Calculated properties

the bimolecular gas-phase exchange TaH3(CH3O)2 + SiH4 → TaH4(CH3O) + SiH3OCH3 was studied in transition-state theory with Eckart tunneling on CCSD(T)//ωB97X-D3(BJ) (remark: not checked against measurements; in ωB97M-V at 300 °C it's limited by the products' separation, so only an upper bound; its basis overbinds saddles with such heavy atoms, so the barrier is probably too low), where its log10 of the high-pressure-limit rate constant (cm³ molecule⁻¹ s⁻¹) at 100 °C equals -26.8, its log10 of the high-pressure-limit rate constant (cm³ molecule⁻¹ s⁻¹) at 200 °C equals -22.6, its log10 of the high-pressure-limit rate constant (cm³ molecule⁻¹ s⁻¹) at 300 °C equals -20.0 and its log10 of the high-pressure-limit rate constant (cm³ molecule⁻¹ s⁻¹) at 400 °C equals -18.3.